Si, B–Sn defect pair (B_Si–Sn_Si), charge -1, atom: B with 3 Si at 2.06 Å and 1 Sn at 2.29 Å, part of the defect by r²SCAN ΔSCF (remark: such values missed their lab check, which had only other elements; one k-point can split like atoms by about 0.3 eV) => B 1s core-level shift with respect to B_Si in the -1 charge state -0.11 eV, initial-state term of ΔEB(B 1s) (reference: B on the Si site, defect charge -1) -0.05 eV, final-state screening term in ΔEB(B 1s) relative to B_Si(q = -1) -0.06 eV
Pt in Fm-3m, slip by 1/6[11-2] on (111), beside an intrinsic fault, as in twinning by LDA on r²SCAN geometries (remark: not checked against measurements) => γ_usf above the defect-free crystal, relaxed only along the plane normal 453 mJ/m², generalized stacking fault energy (GSFE) at the end of the slip path, referenced to the perfect crystal, relaxed only normal to the fault plane 338 mJ/m²
RuAl in Pm-3m, #221, Al diffusion via vacancies, self-diffusion, μ limits set by elemental reference phases or by vacancy formation energy reaching zero, no competing compounds included by RPBE on r²SCAN geometries (remark: the same calculation in r2SCAN missed its lab check; a structure wasn't relaxed in its final electronic state; the vacancy wasn't relaxed in its final electronic state; diffusion in real samples may be far faster) => activation energy of diffusion with equilibrium vacancies, Ru-rich 5.16 eV, activation energy of diffusion with equilibrium vacancies, Al-rich 6.42 eV
gas-phase dissociation Sn(O)Me⁺ (rearranged) → SnO + CH3⁺ by ωB97M-V//ωB97X-D3(BJ) (remark: not checked against measurements) => dissociation energy at 0 K 5.10 eV
CH3O on the Sc/Si-terminated ScSi(010) surface (c < a < b setting) by rev-vdW-DF2 => minimum bond length from adsorbed-species oxygen to surface scandium 2.17 angstrom, longest C-H bond length in the adsorbate 1.11 angstrom, r(C–O) within the adsorbate 1.42 angstrom
N dopant at the O site of amorphous Ga-Zn-O with cation ratio Ga:Zn = 1:5, original O-site coordination: 1 Ga + 2 Zn at 1.81, 1.86 and 1.92 Å, respectively by HSE06 (relaxed in HSE06) (remark: a learned potential made the glass; not checked against measurements, and a related check on crystals missed; one site in one model; includes a lasting rearrangement of the glass) => effective correlation energy U -0.20 eV
clean Ru(0001) surface, reaction HfCl4 → HfCl3* + Cl* at a full inhibitor layer of methanesulfonic acid (bound by MeSO3H → CH3SO3* + ½ H2; 5.7 per nm²), 1.57 nm² surface unit cell by rev-vdW-DF2//r²SCAN+rVV10 (remark: not checked against measurements; includes a rearrangement of the surface; the inhibitors move aside, over an unknown barrier; the top may be a constrained point on the way into the layer) => transition-state energy relative to the separated reactants 0.13 eV, transition-state energy difference between the inhibited and uninhibited surfaces (inhibited − uninhibited, each at its best site) 2.46 eV
wurtzite Al0.67Sc0.33N:Ge with 6.25% cation-site substitution and 2.08% of cation sites vacant for charge compensation, σ = 0, single SQS configuration, Al28Sc16Ge3N48 by r²SCAN+rVV10 => mean Born effective charge of N, ⊥ c -2.75 e, average Born effective charge of N along the c axis -2.91 e
clean Cu(111) surface, reaction RuCp2 → C10H9Ru* + H* (by C-H scission; RuCp2 = bis(cyclopentadienyl)ruthenium) at a full inhibitor layer of aniline (bound by aniline → C6H6N* + ½ H2; 5.4 per nm²), A = 1.48 nm², P = 10 Pa by transition-state theory on optB88-vdW//r²SCAN+rVV10 (remark: not checked against measurements; a surface atom is drawn up, over an unknown barrier; from a constrained structure, not a true saddle; with estimated vibrations) => Arrhenius activation energy of the reaction from the adsorbed state at 250 °C 3.03 eV, log10 of the rate constant from the adsorbed state in s⁻¹ at 250 °C -16.5, log10 of the reaction probability per impingement at T = 250 °C -28.4
reaction CN* → C* + N* on Si-terminated PtSi(011) (axes b < a < c) by harmonic transition-state theory on r²SCAN+rVV10//rev-vdW-DF2 (remark: the same calculation in rev-vdW-DF2 missed its lab check on barriers; the surface itself rearranges; a much lower path may exist) => log10 of the forward rate constant in s⁻¹ at 200 °C -29.2, log10 of the forward rate constant in s⁻¹ at 300 °C -22.1, log10 of the forward rate constant in s⁻¹ at 400 °C -17.1, lg(k_rev/s⁻¹) at 300 °C, site-normalised, unit coverages 1.5
beta-Si3N4, Se-on-N substitution, lowest formation energy configuration for each q by hybrid DFT (HSE06) (remark: a doubtful state; not checked against measurements) => hydrostatic strain-induced shift in formation energy for charge state q = -1 at ΔV/V = -1.5%, with EF at the valence band maximum 305 meV, hydrostatic strain-induced shift in formation energy for charge state q = -1 at ΔV/V = +1.5%, with EF at the valence band maximum -310 meV, formation energy at +2% (001) biaxial strain relative to the unstrained crystal, charge state -1, Fermi level at the valence band maximum -965 meV, change in defect formation energy at -1% strain under uniaxial stress along [100] for charge state -1, most favorable orientation, Fermi level at the VBM 74 meV, change in defect formation energy at +1% strain under uniaxial stress along [100] for charge state -1, most favorable orientation, Fermi level at the VBM -198 meV
AlCl3 adsorbed on aminated monoclinic HfO2(001), with 3.8 bridging NH2 and 3.8 bridging OH per nm², not dissociated, surface concentration 0.95E14 cm-2 by r²SCAN+rVV10 (remark: not checked against measurements; the surface is metastable, as it has a lower form) => adsorption energy per half Al2Cl6 molecule consumed, free Al2Cl6 as reference -1.87 eV
silylation channel of the gas-phase NbF5 + SiH4 reaction leading to Nb(SiH3)F4 + HF by transition-state theory with Eckart tunneling on CCSD(T)//ωB97X-D3(BJ) (remark: not checked against measurements; its basis overbinds saddles with such heavy atoms, so the barrier is probably too low) => log10 of the high-pressure-limit rate constant (cm³ molecule⁻¹ s⁻¹) at 100 °C -37.8, log10 of the high-pressure-limit rate constant (cm³ molecule⁻¹ s⁻¹) at 200 °C -32.5, log10 of the high-pressure-limit rate constant (cm³ molecule⁻¹ s⁻¹) at 300 °C -29.0, log10 of the high-pressure-limit rate constant (cm³ molecule⁻¹ s⁻¹) at 400 °C -26.5
step Ti(N(CH3)2)* → Ti* + N(CH3)2* on the Si/Ti-terminated Ti5Si3(0001) surface by harmonic transition-state theory on RPBE//rev-vdW-DF2 (remark: the program warned about an electronic state; its magnetic state may differ from rev-vdW-DF2's) => log10 of the forward rate constant in s⁻¹ at 200 °C 6.5, log10 of the forward rate constant in s⁻¹ at 300 °C 7.6, log10 of the forward rate constant in s⁻¹ at 400 °C 8.4
gas-phase reaction ZrCp2I2 → ZrCp2I + I by a collision-limit estimate on CCSD(T)//PBE0-D3(BJ) (remark: not checked against measurements) => log10 of the upper limit to the high-pressure-limit rate constant (s⁻¹) at 200 °C -15.0, log10 of the upper limit to the high-pressure-limit rate constant (s⁻¹) at 300 °C -9.4, log10 of the upper limit to the high-pressure-limit rate constant (s⁻¹) at 400 °C -5.5
the reaction 1/2 [RhCl(CO)2]2(g) → Rh(s) + 2 CO(g) + Cl(g) by optB88-vdW//rev-vdW-DF2 (remark: this method missed its lab check, putting depositions too far uphill) => reaction energy (electronic) 3.83 eV, reaction free energy ΔG(T = 200 °C, pi = 1 bar for each gas) 2.15 eV, reaction free energy ΔG(T = 300 °C, pi = 1 bar for each gas) 1.83 eV, reaction free energy ΔG(T = 400 °C, pi = 1 bar for each gas) 1.51 eV
H atom adsorbed on bare GaSb(110), θ = 0.63 nm⁻² by r²SCAN+rVV10 (remark: this method missed its lab check; a self-trapped state could be lower; the gap nearly closes, so it's sensitive to the cell and method) => adsorption energy (negative if bound) -1.85 eV, adsorption energy per half H2 molecule consumed, free H2 as reference 0.49 eV
polar orthorhombic (Pca21) ZrO2 with Mg on 6.25% of the cation sites and compensating vacancies on 3.12% of the O sites, (001) film at +2% biaxial strain, one quasi-random Zr30Mg2O62 cell, single domain, axis 1 the long one and 3 along the polarization as counted from fluorite by r²SCAN+rVV10 (remark: not checked against measurements) => elastic constant C44 63 GPa, elastic constant C55 52 GPa, elastic constant C66 73 GPa
gas-phase dissociation MoEtCl → MoEt + Cl by PBE0-D3(BJ)//ωB97X-D3(BJ) (remark: not checked against measurements) => BDE at 0 K 4.38 eV
zinc-blende Ge0.5Si0.5, Fe-on-Ge substitution, ordered cell, neutral defect density 1e20 cm⁻³ by PBEsol (partly with r²SCAN force constants) + T-matrix and Boltzmann transport (remark: the same calculation in r2SCAN missed its lab check; from a small supercell, whose images affect the defect strongly; the real, disordered material conducts heat much less well) => lattice thermal conductivity κL at 200 K 97.1 W/m-K, lattice thermal conductivity κL at 400 K 52.9 W/m-K, lattice thermal conductivity κL at 600 K 36.7 W/m-K
process ZrS(g) + e⁻ → Zr⁺(g) + S(g) + 2e⁻ by r²SCAN-D4//ωB97X-D3(BJ) (remark: not checked against measurements; a ground state's spin is unsure; an atom's spin-orbit lowering may be too small) => thermodynamic energy threshold E_thr at 0 K 12.21 eV
the gas-phase dissociation GaH2I⁻ → GaHI + H⁻ by ωB97M-V//ωB97X-D3(BJ) (remark: not checked against measurements) => dissociation energy at 0 K 3.42 eV
amorphous InGaZnO4 quenched at 3 K/ps, O atom (bonded to 2 In, 1 Ga and 1 Zn; 3.24 Å from the defect) at an O vacancy holding one H (charge +1; as H on metal; the missing O was bonded to 3 In and 1 Zn; nearest metals Zn at 2.0 Å, In at 2.0 Å, In at 2.7 Å, In at 3.1 Å and Ga at 3.3 Å) by LAK on r²SCAN geometries (remark: such values missed their lab check; a learned potential made the glass) => ¹⁷O quadrupolar coupling constant C_Q 1.41 MHz
As(NMe2)3 adsorbed on hydroxylated α-Al2O3(0001), with 15.3 bridging OH per nm², coverage 0.73 per nm², intact by ωB97M-V//r²SCAN+rVV10 (remark: not checked against measurements) => adsorption energy (negative if bound) -0.91 eV
body-centred cubic Mo(110) / H / body-centred cubic Mo(110) stack with H at 12.5 × 10¹⁴ cm⁻², from bottom to top, no twist between close-packed directions by DFT (r2SCAN) (remark: an idealized interface) => average QTAIM (Bader) charge of the interlayer H atoms -0.44 e, nearest-neighbor H-Mo distance (shortest) 1.83 angstrom
the aqueous equilibrium [Zr(H3SiO4)(OH)3(H2O)2] ⇌ [Zr(H3SiO4)(OH)4(H2O)]⁻ + H⁺, ligand, in any protonation state: silicate by PBE0-D3(BJ)/SMD//B3LYP-D4 with 12 explicit outer waters (remark: the same calculation in ωB97M-V/SMD missed its lab check; the method's mean absolute error on like measurements is 2.2 log units) => −log Ka at 25 °C 9.5
amorphous Si40C44H60 (SiC:H, [H] = 42 at.%), reaction Si-C + HF → Si-F + H-C of one molecule with one Si-C bond, at one 1.91 Å bond picked for a low product, with the attacked Si bonded to 1 H and 3 C, and the leaving C to 1 H and 3 Si at angles of 101°, 103° and 131° to the bond, at the transition state by r²SCAN+rVV10 (remark: the glass is a bond-switching model) => QTAIM charge of the attacked Si center 2.67 e, Bader charge of the leaving carbon -1.85 e, q_Bader(F of the molecule) -0.80 e, Bader charge of the transferred hydrogen 0.52 e
α-PbO2-type TiO2 with 1 Sr substituted for Ti and 1 O vacancy per 16 formula units, lowest-energy configuration found, zero stress, space group P1 by r²SCAN+rVV10 (remark: not checked against measurements; the α-PbO2-type cell is partly reconstructed; the α-PbO2-type cell's phonons weren't tested) => ⟨Ti–X⟩ bond length 1.932 angstrom, Ti-site ECoN 5.3, ⟨Sr–X⟩ bond length 2.459 angstrom, Sr-site ECoN 6.3
Ge-alloyed polar Pca2₁ Hf0.5Zr0.5O2 with Ge on 6.25% of cation sites, (001) thin film under -3% epitaxial strain, equal biaxial, one Hf15Zr15Ge2O64 SQS supercell, single-domain, Cartesian 1 along the longest lattice vector of the polar cell, 3 along +P with fluorite as the zero of polarization by DFT-PBEsol (remark: not checked against measurements) => e31 -0.80 C m⁻², e32 -1.68 C m⁻², e15 -0.04 C m⁻², e24 0.75 C m⁻²
the gas-phase dissociative electron attachment e⁻ + NiS → Ni + S⁻ by PBE0-D3(BJ)//ωB97X-D3(BJ) (remark: not checked against measurements) => thermodynamic energy threshold E_thr at 0 K 1.28 eV
HfO2/In-terminated InP(001), mean line of the regular In atoms inside the InP in a stack by PBEsol ΔSCF on HSE06 geometries (remark: one small model of the interface) => In 3d binding energy measured from the InP valence-band maximum minus that of gaseous InCl3 measured from the vacuum level -9.24 eV
B–O bond breaking by OH⁻(aq) in the B(OH)F-OSi(OH)3 cluster model of borosilicate glass, 3 added explicit waters, c(etchant) = 1 mol/L, along the associative path by DLPNO-CCSD(T)/CBS//B3LYP-D4 plus ωB97M-V/SMD solvation (remark: this method missed its lab check; the change with temperature is unreliable) => log10 of the pseudo-first-order Eyring rate constant per bond in s⁻¹ at 80 °C and 1 mol/L etchant 3.0